DFT results

an isolated pair of neutral Al and Pd atoms, lowest electronic state found, relative to the separate atoms / scalar-relativistic ωB97M-V (remark: not checked against measurements) / pair interaction energy at an interatomic distance of 0.2 Å: 10783.7 eV / pair interaction energy at an interatomic distance of 0.25 Å: 6612.7 eV / pair interaction energy at an interatomic distance of 0.3 Å: 4346.8 eV / pair interaction energy at an interatomic distance of 0.35 Å: 3027.7 eV / pair interaction energy at an interatomic distance of 0.4 Å: 2162.3 eV / pair interaction energy at an interatomic distance of 0.45 Å: 1551.4 eV
free pair of neutral lithium and barium atoms, lowest-energy electronic solution found, vs. two non-interacting atoms / scalar-relativistic CCSD(T) (remark: not checked against measurements) / pair interaction energy at an interatomic distance of 0.1 Å: 11100.7 eV / pair interaction energy at an interatomic distance of 0.125 Å: 7686.1 eV / pair interaction energy at an interatomic distance of 0.15 Å: 5626.7 eV / pair interaction energy at an interatomic distance of 0.2 Å: 3323.4 eV / pair interaction energy at an interatomic distance of 0.25 Å: 2096.8 eV / pair interaction energy at an interatomic distance of 0.3 Å: 1391.7 eV
free pair of neutral germanium and thallium atoms, lowest-energy electronic solution found, vs. two non-interacting atoms / scalar-relativistic PBE0 (remark: not checked against measurements) / pair interaction energy at an interatomic distance of 0.35 Å: 8944.3 eV / pair interaction energy at an interatomic distance of 0.4 Å: 6161.5 eV / pair interaction energy at an interatomic distance of 0.45 Å: 4357.9 eV / pair interaction energy at an interatomic distance of 0.5 Å: 3113.2 eV / pair interaction energy at an interatomic distance of 0.6 Å: 1643.2 eV / pair interaction energy at an interatomic distance of 0.7 Å: 934.3 eV
free pair of neutral gallium and tin atoms, lowest-energy electronic solution found, vs. two non-interacting atoms / scalar-relativistic r²SCAN (remark: not checked against measurements) / pair interaction energy at an interatomic distance of 2.2 Å: -1.343 eV / pair interaction energy at an interatomic distance of 2.4 Å: -2.096 eV
free pair of neutral selenium and tantalum atoms, lowest-energy electronic solution found, vs. two non-interacting atoms / scalar-relativistic CCSD(T) (remark: not checked against measurements) / pair interaction energy at an interatomic distance of 0.6 Å: 1537.2 eV / pair interaction energy at an interatomic distance of 0.7 Å: 847.0 eV / pair interaction energy at an interatomic distance of 0.8 Å: 498.0 eV / pair interaction energy at an interatomic distance of 0.9 Å: 306.1 eV
free pair of neutral sulfur and rhenium atoms, lowest-energy electronic solution found, vs. two non-interacting atoms / scalar-relativistic LDA (remark: not checked against measurements; lacks spin-orbit coupling, which matters here) / pair interaction energy at an interatomic distance of 1.6 Å: 0.854 eV / pair interaction energy at an interatomic distance of 1.8 Å: -3.904 eV / pair interaction energy at an interatomic distance of 2 Å: -5.256 eV
free pair of neutral carbon and gallium atoms, lowest-energy electronic solution found, vs. two non-interacting atoms / scalar-relativistic LDA (remark: not checked against measurements) / pair interaction energy at an interatomic distance of 0.125 Å: 8942.5 eV / pair interaction energy at an interatomic distance of 0.15 Å: 6454.8 eV / pair interaction energy at an interatomic distance of 0.2 Å: 3655.9 eV / pair interaction energy at an interatomic distance of 0.25 Å: 2266.1 eV / pair interaction energy at an interatomic distance of 0.3 Å: 1512.7 eV / pair interaction energy at an interatomic distance of 0.35 Å: 1062.7 eV
an isolated pair of neutral Cu and Nb atoms, lowest electronic state found, relative to the separate atoms / scalar-relativistic MP2 (remark: not checked against measurements; less sure, as one determinant describes the pair poorly) / pair interaction energy at an interatomic distance of 1 Å: 115.9 eV / pair interaction energy at an interatomic distance of 1.1 Å: 71.95 eV / pair interaction energy at an interatomic distance of 1.2 Å: 44.54 eV / pair interaction energy at an interatomic distance of 1.3 Å: 27.41 eV / pair interaction energy at an interatomic distance of 1.4 Å: 16.78 eV
an isolated pair of neutral F and Te atoms, lowest electronic state found, relative to the separate atoms / scalar-relativistic MP2 (remark: not checked against measurements) / pair interaction energy at an interatomic distance of 1.8 Å: -3.552 eV
free pair of neutral potassium and calcium atoms, lowest-energy electronic solution found, vs. two non-interacting atoms / scalar-relativistic LDA (remark: not checked against measurements) / pair interaction energy at an interatomic distance of 0.2 Å: 7424.9 eV / pair interaction energy at an interatomic distance of 0.25 Å: 4785.7 eV / pair interaction energy at an interatomic distance of 0.3 Å: 3177.7 eV / pair interaction energy at an interatomic distance of 0.35 Å: 2177.7 eV / pair interaction energy at an interatomic distance of 0.4 Å: 1550.7 eV / pair interaction energy at an interatomic distance of 0.45 Å: 1138.5 eV
free pair of neutral potassium and scandium atoms, lowest-energy electronic solution found, vs. two non-interacting atoms / scalar-relativistic MP2 (remark: not checked against measurements) / pair interaction energy at an interatomic distance of 0.2 Å: 7757.1 eV / pair interaction energy at an interatomic distance of 0.25 Å: 4986.7 eV / pair interaction energy at an interatomic distance of 0.3 Å: 3290.8 eV / pair interaction energy at an interatomic distance of 0.35 Å: 2254.9 eV / pair interaction energy at an interatomic distance of 0.4 Å: 1603.0 eV / pair interaction energy at an interatomic distance of 0.45 Å: 1170.5 eV
an isolated pair of neutral Ti and Co atoms, lowest electronic state found, relative to the separate atoms / scalar-relativistic LDA (remark: not checked against measurements) / pair interaction energy at an interatomic distance of 1.1 Å: 24.77 eV / pair interaction energy at an interatomic distance of 1.2 Å: 10.57 eV / pair interaction energy at an interatomic distance of 1.3 Å: 2.359 eV / pair interaction energy at an interatomic distance of 1.4 Å: -2.115 eV / pair interaction energy at an interatomic distance of 1.5 Å: -4.387 eV / pair interaction energy at an interatomic distance of 1.6 Å: -5.405 eV